{"compound": "LiCuZnSnS₂Se₂", "space_group": "P1, no. 1", "method": "optB88-vdW", "orientationally averaged effective hole mass (harmonic average) [m₀]": 0.394}
{"compound": "K₂H₂S", "space_group": "C2/c, no. 15", "method": "r2SCAN+SOC", "remark": "doubtful", "orientationally averaged effective hole mass (harmonic average) [m₀]": 3.534}
{"compound": "Ga3AlSb3As", "space_group": "Cm", "method": "DFT-PBEsol", "remark": "doubtful: the gap is so narrow that the bands may be inverted", "orientationally averaged effective hole mass (harmonic average) [m₀]": 0.065}
{"compound": "Na₂CdGeS₄", "space_group": "I-4, no. 82", "method": "DFT-r2SCAN", "remark": "doubtful", "orientationally averaged effective hole mass (harmonic average) [m₀]": 1.357}
{"compound": "AgAuZnCl₄", "space_group": "I-4, no. 82", "method": "DFT-r2SCAN", "orientationally averaged effective hole mass (harmonic average) [m₀]": 1.489, "maximum zone-centre vibrational frequency of the computational cell [1/cm]": 281.9}
{"compound": "KBa₂SbO", "space_group": "P4/mmm, no. 123", "method": "DFT-PBEsol", "remark": "doubtful: the gap is so narrow that the bands may be inverted", "orientationally averaged effective hole mass (harmonic average) [m₀]": 0.142}
{"compound": "NaLi₃HfS₄", "space_group": "P-43m, no. 215", "method": "vdW-DF3-opt1", "orientationally averaged effective hole mass (harmonic average) [m₀]": 1.938, "VRH shear modulus G [GPa]": 7.81, "polycrystalline Young's modulus (Hill) [GPa]": 21.15, "C11 [GPa]": 48.23, "C12 [GPa]": 12.33, "C44 [GPa]": 4.12}
{"compound": "MgCdZn₂S₄", "space_group": "P3m1, no. 156", "method": "DFT-PBEsol", "orientationally averaged effective hole mass (harmonic average) [m₀]": 0.522, "VRH shear modulus G [GPa]": 23.32, "polycrystalline Young's modulus (Hill) [GPa]": 62.66, "C11 [GPa]": 97.64, "C12 [GPa]": 51.75}
{"compound": "SrCaSc₂N₂O₂", "space_group": "Pm, no. 6", "method": "DFT-HSE06", "remark": "doubtful", "orientationally averaged effective hole mass (harmonic average) [m₀]": 1.357}
{"compound": "CsMg₄Bi₃", "space_group": "P4/mmm, no. 123", "method": "PBEsol+D3(BJ)", "orientationally averaged effective hole mass (harmonic average) [m₀]": 0.126, "VRH shear modulus G [GPa]": 17.64, "polycrystalline Young's modulus (Hill) [GPa]": 43.56, "C11 [GPa]": 60.79, "C12 [GPa]": 12.96}
{"compound": "Be₅Se₂Te₃", "space_group": "I-4m2, no. 119", "method": "DFT-PBEsol", "orientationally averaged effective hole mass (harmonic average) [m₀]": 0.319, "VRH shear modulus G [GPa]": 44.59, "polycrystalline Young's modulus (Hill) [GPa]": 109.4, "C11 [GPa]": 134.1, "C12 [GPa]": 22.35}
{"compound": "NbRhSi", "space_group": "F-43m", "method": "DFT-r2SCAN", "orientationally averaged effective hole mass (harmonic average) [m₀]": 0.410}